First-principles data

Calculations on cubic RbNaMnH6 (space group #216) with GGA-PBEsol (remark: doubtful: the cell is unstable against strain in DFT) yield an elastic constant C11 of 29.43 GPa, an elastic constant C12 of 10.47 GPa and an elastic constant C44 of -6.32 GPa.
Calculations on trigonal In3Ga3P2As4 (space group #156) (+2.4% biaxial strain parallel to (11-20), zero out-of-plane strain) with PET-OMAD-S (machine-learned potential) yield an E(ε) − E(0) of 12.46 meV atom⁻¹ and a mean in-plane stress σ∥ (positive = tensile) of 3.206 GPa.
Calculations on orthorhombic Na2SnI4 (space group #65) with HSE (remark: doubtful: it includes the strain energy of another functional's geometry) yield a formation energy from the elements of -1.10 eV per atom.
With PET-MAD-S 1.6 (machine-learned potential), we obtain for orthorhombic ZrPdSi (space group #62) (+3% (001) biaxial strain) an average volume per atom of 17.1 Å³ per atom.
With SevenNet-0 (machine-learned potential), we obtain for VMn2Ge (space group P4/mmm) (remark: doubtful: it relaxed to a cell whose proportions differ from the given one's by over 8%) an elastic constant C44 of 57.04 GPa and a polycrystalline Poisson's ratio ν (Hill average) of 0.408.
Calculations on tetragonal AuGa2PSe2 (space group #119) with TASK yield a direction-averaged hole mass mh (harmonic mean) of 0.205 mₑ and a median photon energy of the optical transitions of 4.896 eV.
Calculations on trigonal BaHfSb2O8 (space group #164) with SCAN (remark: doubtful) yield a direction-averaged hole mass mh (harmonic mean) of 2.676 mₑ.
Calculations on tetragonal VGe2 (space group #139) with r²SCAN yield a unit-cell parameter a of 3.259 Å, a lattice constant c of 8.179 Å, a mass density of 7.502 g/cm^3 and an average distance from each atom to its closest neighbor of 2.638 Å.